First-principles data

| Crystal | Case | Functional | Remark | Result |
|---|---|---|---|---|
| InGaZnO$_4$ (amorphous) | Zn atom (neighbours O at 1.81, 1.82 and 2.05 Å; nearest metal Ga at 2.94 Å; 2.38 Å from the defect) at an O vacancy (charge +1; the missing O was bonded to 2 Ga and 1 Zn; nearest metals Ga at 1.8 Å, Ga at 1.8 Å, Zn at 2.4 Å, Ga at 3.9 Å and In at 3.9 Å) | r²SCAN | not checked against measurements; a learned potential made the glass; the isotropic part lacks core polarization; this form is never the stable one in HSE06 | isotropic ⁶⁷Zn hyperfine coupling -8.0 MHz; principal ⁶⁷Zn hyperfine value (smallest in size) -4.9 MHz; principal ⁶⁷Zn hyperfine value (middle in size) -8.4 MHz; principal ⁶⁷Zn hyperfine value (largest in size) -10.6 MHz |
| a-Ga-Zn-O (cation ratio Ga:Zn = 1:5) | metal with the most spin at interstitial H (charge 0; with a neutral H atom or a hole on O) | r²SCAN | a learned potential made the glass; the isotropic part lacks core polarization; such forms are almost never the stable ones; some sites aren't minima in HSE06; some sites ionize in HSE06 | isotropic ⁶⁷Zn hyperfine coupling (mean over 9 sites where that is Zn) -35.0 MHz; isotropic ⁶⁷Zn hyperfine coupling (lowest of 9 sites where that is Zn) -64.0 MHz; isotropic ⁶⁷Zn hyperfine coupling (highest of 9 sites where that is Zn) 13.0 MHz; scatter (1σ) of the isotropic ⁶⁷Zn hyperfine coupling (over 9 sites where that is Zn) 28 MHz; isotropic ⁶⁷Zn hyperfine coupling (mean over the 3 sites where it's bonded to 3 O and 1 H) -15.0 MHz; isotropic ⁶⁷Zn hyperfine coupling (mean over the 6 sites where it's bonded to 4 O and 1 H) -44.0 MHz |
| amorphous multicomponent oxide with In, Ga and Zn cations in a mole ratio of 1:3:6 | Zn atom (neighbours O at 1.93, 1.94, 2.00 and 2.01 Å; nearest metal Zn at 2.95 Å; 4.66 Å from the defect) at an O vacancy (charge +1; the missing O was bonded to 1 Ga and 3 Zn; nearest metals Zn at 1.7 Å, Zn at 2.0 Å, Zn at 2.6 Å, Ga at 2.7 Å and Ga at 3.4 Å) | r²SCAN | not checked against measurements; a learned potential made the glass; the isotropic part lacks core polarization; this form is never the stable one in HSE06 | isotropic ⁶⁷Zn hyperfine coupling 7.3 MHz; principal ⁶⁷Zn hyperfine value (smallest in size) 6.9 MHz; principal ⁶⁷Zn hyperfine value (middle in size) 6.9 MHz; principal ⁶⁷Zn hyperfine value (largest in size) 8.2 MHz |